Calculated properties

MACE-MPA-0 (machine-learned potential) predicts that CdZnSr<sub>4</sub>Si<sub>4</sub>O<sub>2</sub>S<sub>12</sub> (P-4, tetragonal) has a polycrystalline shear modulus in the Voigt-Reuss-Hill approximation of 18.30 GPa, a Hill Young's modulus E<sub>H</sub> of 47.86 GPa, an elastic stiffness c11 of 73.79 GPa, an elastic stiffness c12 of 33.19 GPa, an elastic stiffness c13 of 22.94 GPa and an elastic stiffness c33 of 68.58 GPa.
DFT (PBEsol) gives In<sub>3</sub>Ru (P4<sub>2</sub>/mnm, tetragonal) a polycrystalline shear modulus in the Voigt-Reuss-Hill approximation of 53.79 GPa, a Hill Young's modulus E<sub>H</sub> of 136.1 GPa, an elastic stiffness c11 of 168.2 GPa, an elastic stiffness c12 of 64.26 GPa and an elastic stiffness c13 of 72.23 GPa.
MACE-MPA-0 (machine-learned potential) predicts that Fe<sub>2</sub>Gd<sub>2</sub>O<sub>3</sub>Se<sub>2</sub> (I4/mmm, tetragonal) has a polycrystalline shear modulus in the Voigt-Reuss-Hill approximation of 36.77 GPa, a Hill Young's modulus E<sub>H</sub> of 96.20 GPa, an elastic stiffness c11 of 184.2 GPa, an elastic stiffness c12 of 69.30 GPa, an elastic stiffness c13 of 50.39 GPa and an elastic stiffness c33 of 93.64 GPa.
rVV10 gives C<sub>7</sub>Br<sub>5</sub>N (Pc, monoclinic) a polycrystalline shear modulus in the Voigt-Reuss-Hill approximation of 4.60 GPa, a Hill Young's modulus E<sub>H</sub> of 12.40 GPa and a Hill-averaged Poisson ratio of 0.347.
PET-OMat-S (machine-learned potential) gives Al<sub>5</sub>Cu<sub>2</sub>Ni<sub>2</sub>Co (P4mm, tetragonal) a polycrystalline shear modulus in the Voigt-Reuss-Hill approximation of 55.99 GPa, a Hill Young's modulus E<sub>H</sub> of 148.5 GPa, an elastic stiffness c11 of 172.7 GPa, an elastic stiffness c12 of 128.9 GPa, an elastic stiffness c13 of 127.0 GPa and an elastic stiffness c33 of 169.1 GPa.
MACE-MPA-0 (machine-learned potential) predicts that InYOSe<sub>2</sub> (P4/nmm, tetragonal) has a polycrystalline shear modulus in the Voigt-Reuss-Hill approximation of 30.94 GPa, a Hill Young's modulus E<sub>H</sub> of 80.50 GPa, an elastic stiffness c11 of 119.0 GPa, an elastic stiffness c12 of 38.86 GPa, an elastic stiffness c13 of 50.97 GPa and an elastic stiffness c33 of 88.67 GPa.
SG4 predicts that LiHg2TlTe4 (I-42m) has a polycrystalline shear modulus in the Voigt-Reuss-Hill approximation of 10.39 GPa, a Hill Young's modulus E<sub>H</sub> of 27.98 GPa, an elastic stiffness c11 of 37.97 GPa, an elastic stiffness c12 of 26.27 GPa and an elastic stiffness c13 of 26.19 GPa.
DFT (PBEsol) gives HgPb<sub>3</sub>SSe<sub>3</sub> (Cm, monoclinic) a polycrystalline shear modulus in the Voigt-Reuss-Hill approximation of 17.04 GPa, a Hill Young's modulus E<sub>H</sub> of 43.83 GPa, a Hill-averaged Poisson ratio of 0.286, a longitudinal wave velocity of the polycrystalline aggregate of 2.639 km/s and a speed of sound (shear waves, polycrystal) of 1.444 km/s.